Computed values

crystal & symmetry & system & method & remark & result \\
\hline
4H-SiC & - & interstitial O atom next to an interstitial O atom, 4H polytype, charge -1, spin 1/2, about C1 symmetry, nucleus: C with 4 Si at 1.84 to 2.00 Å and 1 O at 2.10 Å, with the most spin & HSE06 & this charge is never the stable one & isotropic HFCC for ¹³C 82.2 MHz; dipolar ¹³C hyperfine coupling constant T (A∥ = a$_{iso}$ + 2T) 38.7 MHz; N↑ − N↓ in the atom's Voronoi cell 0.376 electrons; l = 0 projected spin population in the atom's PAW sphere 0.018 electrons; p-orbital spin population in the atom's PAW sphere 0.217 electrons \\
diamond (C) & - & O-vacancy complex, charge -1, spin 3/2, about Cs symmetry, nucleus: C with 4 C at 1.53 to 1.55 Å, 2.34 Å from the atom with the most spin, mean of 2 alike & r2SCAN on HSE06 geometries & the ground state is unsure; in a test radical the isotropic part was over 25% off the all-electron value & isotropic HFCC for ¹³C 15.0 MHz; dipolar ¹³C hyperfine coupling constant T (A∥ = a$_{iso}$ + 2T) 1.47 MHz \\
alpha-quartz SiO$_2$ & P3$_2$21 & substitutional C impurity at the Si site next to a substitutional C impurity at the O site, charge -1, spin 1/2, about C1 symmetry, nucleus: C with 3 O at 1.39 to 1.42 Å and 1 C at 1.50 Å, part of the defect, 1.5 Å from the atom with the most spin & PBEsol on HSE06 geometries & this charge is never the stable one & isotropic HFCC for ¹³C -27.3 MHz; dipolar ¹³C hyperfine coupling constant T (A∥ = a$_{iso}$ + 2T) 1.59 MHz; N↑ − N↓ in the atom's Voronoi cell 0.010 electrons \\
monoclinic ZrO2 & P21/c & C on O's site, charge -1, spin 1/2, on the O site with 4 Zr at a mean 2.21 Å, about C1 symmetry, nucleus: C with 4 Zr at 2.17 to 2.28 Å, part of the defect and with the most spin & r2SCAN on HSE06 geometries & this charge is never the stable one; in a test radical the isotropic part was over 25% off the all-electron value & isotropic HFCC for ¹³C 72.8 MHz; dipolar ¹³C hyperfine coupling constant T (A∥ = a$_{iso}$ + 2T) 59.5 MHz \\
monoclinic HfO2 & P21/c & C on O's site next to N on O's site, charge 0, spin 1/2, on the O site with 4 Hf at a mean 2.20 Å and the O site with 3 Hf at a mean 2.08 Å, about C1 symmetry, nucleus: C with 1 N at 1.46 Å and 3 Hf at 2.14 to 2.31 Å, part of the defect and with the most spin & DD-PBE0 on HSE06 geometries & this charge is never the stable one & isotropic HFCC for ¹³C 56.0 MHz; dipolar ¹³C hyperfine coupling constant T (A∥ = a$_{iso}$ + 2T) 51.0 MHz; N↑ − N↓ in the atom's Voronoi cell 0.589 electrons \\
beta-Si3N4 & P63/m & C on Si's site next to a vacancy of Si, charge 0, spin 1, about C1 symmetry, nucleus: C with 3 N at 1.28 to 1.43 Å, part of the defect, 3.46 Å from the atom with the most spin & r2SCAN on HSE06 geometries & the ground state is unsure; in a test radical the isotropic part was over 25% off the all-electron value & isotropic HFCC for ¹³C -1.65 MHz; dipolar ¹³C hyperfine coupling constant T (A∥ = a$_{iso}$ + 2T) 0.27 MHz \\
ZnO & - & substitutional C impurity at the O site, charge 0, spin 1, about C1 symmetry, nucleus: C with 4 Zn at 2.01 to 2.05 Å, part of the defect and with the most spin & HSE06 & - & isotropic HFCC for ¹³C 31.1 MHz; dipolar ¹³C hyperfine coupling constant T (A∥ = a$_{iso}$ + 2T) -29.4 MHz; N↑ − N↓ in the atom's Voronoi cell 1.280 electrons; l = 0 projected spin population in the atom's PAW sphere 0.032 electrons; p-orbital spin population in the atom's PAW sphere 0.662 electrons \\
alpha-Al$_2$O$_3$ & R-3c & interstitial H atom next to a substitutional C impurity at the O site, charge 0, spin 1/2, about C1 symmetry, nucleus: C with 1 H at 1.09 Å and 4 Al at 1.96 to 2.08 Å, part of the defect and with the most spin & r2SCAN on HSE06 geometries & in a test radical the isotropic part was over 25% off the all-electron value & isotropic HFCC for ¹³C 98.4 MHz; dipolar ¹³C hyperfine coupling constant T (A∥ = a$_{iso}$ + 2T) 68.7 MHz \\